We ran PBE+D3(BJ) on trigonal Nb$_{2}$S$_{2}$SeTe (space group P3m1) (constrained to the Mo$_{2}$S$_{2}$SeTe lattice) and found that its avg. NN distance r$_{NN}$ is 2.556 Å and its average of the 6 shortest interatomic distances from the Nb site is 2.582 Å.

We ran PBEsol on hexagonal AgC$_{6}$ (space group P6/mmm) (constrained to the CuC$_{6}$ lattice) and found that its avg. NN distance r$_{NN}$ is 1.548 Å.

We ran PBEsol on orthorhombic Ta$_{2}$O$_{5}$ (space group Pmmn) ((001) plane strained biaxially by +2.25%, remaining dimensions unchanged) and found that its avg. NN distance r$_{NN}$ is 1.962 Å, its shortest Ta nearest-neighbour distance is 1.934 Å and its longest Ta bond length in the first coordination shell is 2.243 Å.

When tetragonal HgTi$_{2}$C$_{2}$ (space group P4mm) (constrained to the Ti$_{2}$HgN$_{2}$ lattice) is calculated with PBE, the avg. NN distance r$_{NN}$ is 2.098 Å and the average of the 4 shortest interatomic distances from the C site is 2.078 Å.

We ran PBE on orthorhombic Co$_{3}$La$_{2}$ (space group Cmce) (uniaxially strained by +3% along [100], zero transverse strain) and found that its avg. NN distance r$_{NN}$ is 2.671 Å, its shortest Co nearest-neighbour distance is 2.456 Å and its longest Co bond length in the first coordination shell is 2.465 Å.

When a 2D form of VHfS$_{3}$Se is calculated with LDA, the avg. NN distance r$_{NN}$ is 2.394 Å, the out-of-plane distance between the outermost atoms is 3.062 Å, the cell parameter a is 3.360 Å, the unit cell dimension b is 5.847 Å and the average of the 6 shortest interatomic distances from the V site is 2.398 Å.

When Li2AuSn (space group F-43m) (+2.4% biaxial strain in the (111) plane, other dimensions held) is calculated with r2SCAN, the avg. NN distance r$_{NN}$ is 2.791 Å, the shortest Au nearest-neighbour distance is 2.778 Å and the longest Au bond length in the first coordination shell is 2.872 Å.

When a 2D form of IrCoCl$_{6}$ (biaxially strained in plane by +1.5%) is calculated with PBE, the avg. NN distance r$_{NN}$ is 2.296 Å, the out-of-plane distance between the outermost atoms is 2.533 Å, the shortest Ir nearest-neighbour distance is 2.362 Å and the longest Ir bond length in the first coordination shell is 2.362 Å.

When hexagonal Mn$_{2}$SrBaO$_{6}$ (space group P$\bar{6}$m2) (uniaxially strained by +2.4% along [1$\bar{1}$00], zero transverse strain) is calculated with r2SCAN (remark: not the ground state), the avg. NN distance r$_{NN}$ is 2.083 Å, the shortest Mn nearest-neighbour distance is 1.901 Å and the longest Mn bond length in the first coordination shell is 1.907 Å.

We ran PBEsol on a 2D form of Cu$_{3}$CdO$_{4}$ (constrained to the CdSn$_{3}$O$_{4}$ lattice) and found that its avg. NN distance r$_{NN}$ is 1.883 Å, its out-of-plane distance between the outermost atoms is 1.394 Å and its average of the 4 shortest interatomic distances from the Cu site is 1.982 Å.

When Co2GeSi (space group Pmc21) (on the lattice of Pd2GeSi) is calculated with PBEsol, the avg. NN distance r$_{NN}$ is 2.418 Å and the average of the 10 shortest interatomic distances from the Co site is 2.700 Å.

When a 2D form of MoWS$_{4}$ (biaxially strained in plane by +0.75%) is calculated with PBEsol, the avg. NN distance r$_{NN}$ is 2.399 Å, the out-of-plane distance between the outermost atoms is 3.111 Å, the shortest Mo nearest-neighbour distance is 2.399 Å and the longest Mo bond length in the first coordination shell is 2.404 Å.